When gaseous NbH4 (name: niobium tetrahydride) is calculated with binary-encounter-Bethe (BEB) theory on G0W0 levels//ωB97X-D3(BJ) (remark: not checked against measurements), the total ionisation cross section σ<sub>ion</sub> for 70 eV electrons is 7.59 Å², the total ionisation cross section σ<sub>ion</sub> for 100 eV electrons is 7.15 Å², the total ionisation cross section σ<sub>ion</sub> for 200 eV electrons is 5.44 Å², the total ionisation cross section σ<sub>ion</sub> for 500 eV electrons is 3.11 Å² and the total ionisation cross section σ<sub>ion</sub> for 1000 eV electrons is 1.86 Å². We ran r²SCAN+rVV10 on rev-vdW-DF2 geometries on an ordered monolayer of the carboxylic acid C8H8O2 (R-COOH → RCOO* + ½ H2, R = benzyl) on bare Ir(111) (remark: not checked against measurements; a thicker slab probably binds a little more strongly; a small difference, which magnifies errors) and found that its energy change per molecule added on taking the packing density from 3.93 to 4.49 per nm² (negative if energy is released) is 0.3 eV and its energy change per molecule added on taking the packing density from 4.49 to 5.24 per nm² (negative if energy is released) is -0.3 eV. When the bimolecular gas-phase exchange NbH<sub>2</sub>F<sub>3</sub> + SiH<sub>4</sub> → NbH<sub>3</sub>F<sub>2</sub> + SiH<sub>3</sub>F is calculated with ωB97M-V//ωB97X-D3(BJ) (remark: not checked against measurements), the molar reaction enthalpy Δ<sub>r</sub>H at T = 298 K is -1.3 kJ mol⁻¹, the Gibbs free energy change for the reaction at 100 °C and 1 bar is -6.3 kJ mol⁻¹, the Gibbs free energy change for the reaction at 200 °C and 1 bar is -7.7 kJ mol⁻¹, the Gibbs free energy change for the reaction at 300 °C and 1 bar is -9.1 kJ mol⁻¹ and the Gibbs free energy change for the reaction at 400 °C and 1 bar is -10.5 kJ mol⁻¹. We ran RPBE on rescaled r²SCAN geometries on an unsupported 1.9-nm-thick nanosheet with (10-10) faces, made of Pd<sub>2</sub>Al<sub>3</sub> (P-3m1, #164) (16 atomic layers, both faces Al-terminated, 300 K, current along [1-210]) (remark: not checked against measurements) and found that its ballistic conductance per unit width G/W is 11.2 G₀/nm, its specific ballistic conductance G<sub>b</sub>/A is 0.451 ×10¹⁵ S/m², its Sharvin conductance per unit area relative to the bulk value is 0.827 and its CRTA conductivity divided by the bulk value at identical τ is 0.721. When Si-P bond breaking in the cluster Si(OH)<sub>3</sub>-PH<sub>2</sub>, modelling phosphorus-doped silicon, by OH⁻ in aqueous solution (3 further explicit waters, etchant at 1 mol/L, associative path) is calculated with ωB97M-V/C-PCM//B3LYP-D4 (remark: this method missed its lab check), the effective activation Gibbs energy at 25 °C (maximum rise above the lowest preceding minimum, reactants included) is 53.2 kJ mol⁻¹ and the decadic logarithm of the Eyring–Polanyi rate per bond in s⁻¹ at 25 °C with etchant at 1 mol dm⁻³ is 3.5. We ran HSE06 + transition-state theory with a kT/h prefactor on a Ga dangling bond back-bonded to three As atoms near the Al<sub>2</sub>O<sub>3</sub>/In<sub>0.5</sub>Ga<sub>0.5</sub>As(110) interface (1.2 Å into the In0.5Ga0.5As from interface 1, the upper (110) face of In0.5Ga0.5As against Al2O3, total charge 0, reaction: Ga-H + H′2 → Ga-H′ + HH′) (remark: one path at one site in one model; not checked against measurements) and found that its base-10 logarithm of the zero-point-corrected forward rate in s⁻¹ at 125 °C is 3.7, its base-10 logarithm of the zero-point-corrected forward rate in s⁻¹ at 400 °C is 7.7, its log10(k<sub>reverse</sub> [s⁻¹]) at 125 °C, incl. ZPE is -2.6 and its log10(k<sub>reverse</sub> [s⁻¹]) at 400 °C, incl. ZPE is 4.0. When the CoSi<sub>2</sub>(001)/Pca2_1-Hf<sub>0.5</sub>Zr<sub>0.5</sub>O<sub>2</sub>(001)/CoSi<sub>2</sub>(001) junction in short circuit with Si termination of both electrodes (8 cation planes thick, ordered alloy, fluorite-type CoSi2 strained to fit the film, abrupt single-domain model, polarization counted from cubic fluorite, with 1/2 O added for each outermost cation at its top interface, polarized toward the top interface) is calculated with HSE06 band edges on the r²SCAN+rVV10 line-up (remark: this method missed its lab check; the electrode is strained by up to 5.1%), the electron barrier Φ<sub>e</sub> at the interface with negative bound polarization charge is 1.89 eV, the conduction-band offset from the electrode Fermi level (P toward the interface) is 1.46 eV, the p-type Schottky barrier with polarisation pointing away from the interface is 3.86 eV and the depth of the valence-band maximum below the electrode Fermi level (P toward the interface) is 4.28 eV. When a Cd<sub>Hf</sub> center in baddeleyite-type HfO<sub>2</sub> (charge -1, spin 1/2, about C1 symmetry, nucleus: O with 2 Hf at 2.08 to 2.13 Å, 1 O at 2.39 Å and 1 Cd at 2.46 Å, with the most spin) is calculated with hybrid DFT (HSE06) (remark: this charge is never the stable one), the principal component of A(¹⁷O) with the smallest absolute value is 65.2 MHz, the ¹⁷O principal hyperfine coupling constant (middle by magnitude) is 67.0 MHz, the largest-magnitude principal value of the ¹⁷O hyperfine tensor is -264 MHz and the core spin-polarisation contribution to A<sub>iso</sub>(¹⁷O) is 94.3 MHz. We ran CCSD(T)//ωB97X-D3(BJ) on the gas-phase dissociation PdCp(OH) → PdCp + OH (remark: not checked against measurements; a ground state's spin is unsure; a structure keeps a stray imaginary mode) and found that its bond strength (BDE, 0 K) is 2.78 eV. When the reaction O-H* + Al(OiPr)3 → O-Al(OiPr)2* + iPrOH (first ligand exchange) on α-cristobalite SiO2(101) with 4.9 single silanols per nm² (1.63 nm² cell) is calculated with r²SCAN+rVV10 (remark: charges from the smooth valence density), the Bader charge on the reacting Al atom in the transition state is 2.48 e. We ran hybrid DFT (HSE06) on the Ga<sub>Hf</sub>-W<sub>Hf</sub> associate in ordered Hf<sub>0.5</sub>Zr<sub>0.5</sub>O<sub>2</sub> (Pc, #7) (polar orthorhombic phase, Hf and Zr in alternate (001) planes, charge -1, spin 1, about C1 symmetry, nucleus: Zr with 7 O at 2.02 to 2.31 Å, 3.41 Å from the atom with the most spin) (remark: hardly checked against measurements for such a metal; the isotropic part lacks core polarization) and found that its ⁹¹Zr dipolar hyperfine term T (A∥ = a<sub>iso</sub> + 2T) is 0.25 MHz. When an O atom (in HO2; bonded to O, and to 2 In of the surface) of the adsorbed product of the step OH* + H2O2 → OOH* + H2O on hydroxylated bixbyite In<sub>2</sub>O<sub>3</sub>(111) surface with 3.4 bridging OH groups per nm² (coverage 0.56 per nm²) is calculated with r²SCAN+rVV10 (remark: the product may have lower forms), the interatomic distance between bonded O atoms is 1.47 Å, the shortest adsorbate–surface O–In distance is 2.29 Å, the largest O(adsorbate)–In(surface) bond distance is 2.40 Å and the perpendicular height above the outermost heavy atom of the adsorbate-free substrate is 0.0 Å. When the bond-breaking step NH<sub>3</sub>* → NH<sub>2</sub>* + hydrogen adatom on ruthenium (0001) with a preadsorbed CH<sub>2</sub>CHCH<sub>2</sub> density of 2.9 nm⁻² (1.02 nm² cell) is calculated with harmonic transition-state theory on RPBE//rev-vdW-DF2, the log10 of the rate constant of the forward reaction in s⁻¹ at 200 °C is 3.7, the log10 of the rate constant of the forward reaction in s⁻¹ at 300 °C is 5.4, the log10 of the rate constant of the forward reaction in s⁻¹ at 400 °C is 6.6 and the log10 of the reverse rate constant in s⁻¹ at 300 °C, per site at unit coverages is 3.0. We ran RPBE on a threefold-coordinated Ge atom with one dangling bond and three Ge neighbours, near the interface between GeO<sub>2</sub> and Ge(001) (0.9 Å into the Ge from interface 1, total charge 0, reaction: Ge-F + H2O → Ge-OH + HF) (remark: one path at one site in one model; HSE06 and r2SCAN have different tops; not checked against measurements) and found that its forward barrier height is 0.90 eV and its backward barrier is 0.77 eV. We ran PBEsol on r²SCAN+rVV10 geometries on a wurtzite Zn<sub>0.67</sub>Mg<sub>0.33</sub>O(0001) film sandwiched between N-terminated VN(111) electrodes under short-circuit conditions (8 cation planes thick, ordered alloy with zigzag chains of the rarer cation, rock-salt VN strained to fit the film, abrupt single-domain model) (remark: the same calculation in HSE06 missed its lab check; an electrode reconstructed; a band edge may be pinned at the Fermi level) and found that its electron barrier Φ<sub>e</sub> at the interface with negative bound polarization charge is 0.05 eV, its conduction-band offset from the electrode Fermi level (P toward the interface) is 0.45 eV, its p-type Schottky barrier with polarisation pointing away from the interface is 1.57 eV and its depth of the valence-band maximum below the electrode Fermi level (P toward the interface) is 1.17 eV. We ran DFT (r2SCAN) on one impact of a neutral 25 eV Ar atom on Si(100)-(2×1), with one OH and one H on each dimer, and every OH on the same side of the row, after 3.4 exchanges per nm² of OH for Cl (incident along the normal, on a line that passes 1.39 Å from Cl 1.9 Å above the top and 1.74 Å from Si 0.1 Å below the top, slab at 0 K, at the moment of the greatest force on the projectile) (remark: not checked against measurements; one trajectory, not a mean) and found that its potential energy relative to the slab at rest and the projectile at infinity is 6.32 eV.